Simulation summary

Compound & Symmetry & System & Method & Remark & Result \\
\hline
orthorhombic W$_3$VN$_4$ & Amm2 & - & r²SCAN & - & volume per atom 9.8 A^3/atom \\
rhombohedral CuInAu$_2$Sb$_2$ & R3m & - & PET-OMat-S (machine-learned potential) & - & enthalpy of formation -0.01 eV atom⁻¹ \\
rhombohedral ZrSrO$_3$ & R3c & - & GGA-PBEsol & without LO-TO splitting & highest phonon wavenumber at q = 0 (without LO–TO splitting) 791 1/cm \\
orthorhombic Rh$_2$TaB$_4$ & Immm & -1.5% uniaxial strain along [001] & HISS & - & computed energy gap 0.00 eV \\
Hf2PtS2Se4 & P3m1 & - & HSE & - & computed energy gap 0.87 eV \\
PtAu2Al & I4/mcm & - & HSE & - & volume per atom 16.0 A^3/atom \\
orthorhombic CaO$_2$ & Immm & at 5 GPa & HSE & - & computed energy gap 4.12 eV \\
SiS2 & Pna21 & - & HSE06+D3(BJ) & - & computed direct band gap 4.313 eV \\